{"compound": "As1 C2 P1 Ti4", "space_group": "P6̄m2", "system": "(112̄0) facet, 7.8 Å thick", "method": "PBEsol", "density of states N(E) averaged over approximately EF ± 0.2 eV [states/eV per atom]": 0.406}
{"compound": "Cu1 Ni1 V2", "space_group": "P4/mmm", "system": "(1 1 0) facet, 8.8 Å thick", "method": "r²SCAN+rVV10", "density of states N(E) averaged over approximately EF ± 0.2 eV [states/eV per atom]": 1.022}
{"compound": "Fe2 Nb2 O7", "space_group": "C2/m", "system": "(0 1 0) facet, 12.1 Å thick", "method": "HSEsol", "magnetic moment [μ_B/atom]": 0.7}
{"compound": "cubic CaSiO3 perovskite", "space_group": "Pm-3m", "system": "V substituting for Si, 1 in 8", "method": "r²SCAN+rVV10", "remark": "doubtful: the run may have ended in a false, metastable or unconverged electronic or spin state", "calculated largest Eg near the Fermi energy [eV]": 1.615, "calculated energy gap between occupied and unoccupied states [eV]": 0.000}
{"compound": "AgCuTeO", "space_group": "P4/nmm", "system": "(100) surface, 3.8 Å film", "method": "PBEsol+DMFT", "maximum long-time d-shell magnetic moment in the paramagnetic phase [μ_B]": 0.107, "maximum instantaneous local moment of a d shell [μ_B]": 0.764, "quasiparticle mass enhancement": 1.253}
{"compound": "Pd3Ge4", "space_group": "R-3m", "system": "(11-20) surface, 7.9 Å film", "method": "HSE06", "WF [eV]": 4.6}
{"compound": "Al3 B4 Ga1 N8", "space_group": "Cm", "system": "C at the N position (site 3 of 8), substituted fraction x = 1/16", "method": "HSE06", "calculated largest Eg near the Fermi energy [eV]": 3.863, "calculated energy gap between occupied and unoccupied states [eV]": 0.000}
{"compound": "La2 Mg1", "space_group": "Cmcm", "system": "(0 0 1) facet, 8.6 Å thick", "method": "PBEsol+D3(BJ)", "remark": "doubtful: the cells may differ in a second way, such as a distortion that only some of them made, so their differences needn't come from the stated change", "WF [eV]": 3.1}